Computed values

Task: estimate the PBEsol on HSE06 geometries result for a gold-on-silicon substitution in zinc-blende GeSi (an ordered alloy, charge 0, spin 1/2, about Cs symmetry, nucleus: Ge with 3 Si at 2.35 to 2.43 Å and 1 Au at 2.47 Å, 3.9 Å from the atom with the most spin) (remark: not the lowest state that a search found; the ground state is unsure; sensitive to the k-mesh).
Answer: net spin on the atom (in its Voronoi cell) 0.003 electrons

Q: What does PBEsol ΔSCF on r²SCAN+rVV10 geometries give for an F atom (bonded to W, and to Ta of the surface; F-W 2.10 Å, F-surface Ta 2.13 Å; one of 4 alike) of intact adsorbed WF6 on distorted form of the adsorbate-free c-TaN(100) surface (surface concentration Γ = 0.65 nm⁻²) (remark: not checked against measurements; the thin slab distorts; the surface is metastable, as it has a lower form; a lower magnetic state wasn't used; the slab is probably too thin, so it may be 0.4 eV off; a bond of the surface opens)?
A: The core-level F 1s binding-energy shift (relative to F bonded to W in gaseous WF6, after adding the adsorbate-free surface's work function) is -4.53 eV.

Task: estimate the ωB97M-V/SMD//B3LYP-D4 result for Ti-O bond scission by aqueous HF₂⁻ in TiF₃-OSi(OH)₃ (a model cluster for Ti silicate) (plus 3 explicit H2O, etchant conc. 1 M, route beginning with attachment of the incoming group to the metal) (remark: this method missed its lab check; includes the metal's uptake of water; the metal may hold too few waters; forms with a further bridge, which can be much lower, were left out).
Answer: Gibbs energy of the fourth transition state relative to the separated reactants (Ti-O breaks, 25 °C) -57.2 kJ/mol and Gibbs energy of the product complex relative to the separated reactants (25 °C) -91.1 kJ/mol

Q: What does DFT-HSE06 give for Pb on Mg's site in MgZnO2 (Pmc21) (an ordered alloy)?
A: The zero phonon line (hole capture at charge 0) is 2.00 eV, the relaxation energy (hole capture at charge 0) is 1.05 eV, the mean phonon energy (hole capture at charge 0) is 47 meV, the lower bound on the Huang Rhys factor (hole capture at charge 0) is 22.6, the classical barrier to nonradiative capture (hole capture at charge 0) is 0.21 eV and the emission peak if radiative (hole capture at charge 0) is 0.95 eV.

Task: estimate the r²SCAN on HSE06 geometries result for N on O's site next to N on O's site in HfZrO4 (Pc) (polar orthorhombic phase, Hf and Zr in alternate (001) planes, charge +1, spin 1/2, on the O site with 1 Hf and 2 Zr at a mean 2.11 Å and the O site with 1 Hf and 2 Zr at a mean 2.11 Å, about C1 symmetry, nucleus: Zr with 5 O at 2.05 to 2.22 Å and 2 N at 2.06 to 2.20 Å, 2.06 Å from the atom with the most spin) (remark: the isotropic part is numerically unsure by about 3 MHz; the isotropic part lacks core polarization; in a test radical the isotropic part was over 25% off the all-electron value).
Answer: isotropic ⁹¹Zr hyperfine coupling a 8.65 MHz

Task: estimate the DFT-HSE06 result for a pair made of a titanium-on-hafnium substitution and a scandium-on-hafnium substitution in monoclinic HfO₂ (P2₁/c, No. 14) (charge 0, spin 1/2, about C1 symmetry, nucleus: Ti with 7 O at 1.82 to 2.36 Å, part of the defect, 4.23 Å from the atom with the most spin) (remark: a lower, rearranged state exists).
Answer: net spin on the atom (in its Voronoi cell) -0.001 electrons and net d spin on the atom (in its PAW sphere) -0.001 electrons

Task: estimate the r²SCAN+rVV10 result for the band of the rock of CH3 bonded to Si (the 2nd highest in wavenumber of 3 such; 2 modes per cell) at the reacting site before the step O-SiMe3* + AlMe3 → O-AlMe2* + SiMe4 (earlier: SiMe3(NMe2) binds at O-H and loses NMe2 as HNMe2) on hydroxylated α-Al₂O₃(0001) surface with 15.3 bridging OH groups per nm² (supercell cross-section 1.4 nm²) (remark: such values missed their lab check in r2SCAN+rVV10).
Answer: harmonic wavenumber of the band's lowest mode 758 cm-1 and harmonic wavenumber of the band's highest mode 763 cm-1

Q: What does DLPNO-CCSD(T)/CBS//B3LYP-D4 plus ωB97M-V/SMD solvation give for Si-H bond oxidation of SiH₃-H by H₂O₂/HCl in water (1 mol dm⁻³ preassociated etchant, 3 further water molecules treated explicitly, oxidation in one elementary step) (remark: this method missed its lab check)?
A: The Gibbs energy of the reactant complex relative to the separated reactants (25 °C) is 28.4 kJ/mol, the Gibbs energy of the transition state relative to the separated reactants (Si-O forms, H-O forms, Si-H breaks, O-O breaks and H transfer, 25 °C) is 145.8 kJ/mol and the Gibbs energy of the product complex relative to the separated reactants (25 °C) is -422.7 kJ/mol.